Formula  Symmetry  System  Functional  Remark  Formation energy E_f [eV]
WMoSSe3  P3m1, #156  neutral Va_{Se} defect (site 2 of 3), 24-atom cell, from the pure elements  PET-OMat-S+D3(BJ) (machine-learned potential)  -  3.31
W2SSe3  P-1, #2  neutral Va_{S} defect, 24-atom cell, from the pure elements  DFT (r2SCAN)  doubtful: it includes the strain energy of another functional's geometry  3.44
laffittite (AgHgAsS3)  -  neutral Va_{S} defect (next to 2 Ag, 1 As and 1 Hg), 36-atom cell, from the pure elements  PET-OMat-S+D3(BJ) (machine-learned potential)  -  1.77
fluorite-type LuH2  Fm-3m  neutral H vacancy, 24-atom cell, H-rich  TPSS  doubtful: it includes the strain energy of another functional's geometry  1.44
Hf2TiCN2  I4/mmm, #139  neutral Va_{N} defect, 30-atom cell, from the pure elements  DFT (PBE)  doubtful  3.25
Ni6AlBi  P4/mmm, #123  neutral Va_{Al} defect, 32-atom cell, from the pure elements  PET-OMat-S (machine-learned potential)  -  3.63
SnSi3CGe3  R3m  neutral Ge vacancy (site 1 of 3), 32-atom cell, from the pure elements  DFT (PBE)  -  2.70
BiSbTe3  -  neutral Te_{Bi} defect in a sheet, 20-atom cell, from the pure elements  LAK  doubtful: it includes the strain energy of another functional's geometry  1.25
Sb2Se3  -  neutral Va_{Sb} defect (3-fold site) in a sheet, 30-atom cell, Se-rich  DFT (PBE)  -  1.47
Al2NP  P3m1  neutral O interstitial, under -2% of biaxial strain in the (0001) plane (on the ordered crystal's own axes), 36-atom cell, from the pure elements  PBE+D3(BJ)  doubtful: it includes the strain energy of another functional's geometry  -1.80
InGaAl2N4  P-42m, #111  neutral Va_{In} defect, 64-atom cell, from the pure elements  DFT (r2SCAN)  -  5.77
InGaAlAs3  Imm2, #44  neutral Ga_{In} defect, 30-atom cell, from the pure elements  DFT (PBE)  -  -0.23
ScBi2SbTe6  Cm, #8  neutral Bi_{i} defect, 30-atom cell, from the pure elements  DFT (PBE)  doubtful: it includes the strain energy of another functional's geometry  2.38
Na3Cl2Br  I4/mmm  neutral Cl vacancy, 30-atom cell, from the pure elements  PBEsol+D3  doubtful: it includes the strain energy of another functional's geometry  5.11
HfZrGe2O8  I-4, #82  neutral Li_{i} defect, 24-atom cell, from the pure elements  DFT (PBEsol)  -  1.31
Mg3ZnO4  Pm-3m, #221  neutral Va_{Mg} defect, 32-atom cell, from the pure elements  DFT (PBE)  -  7.27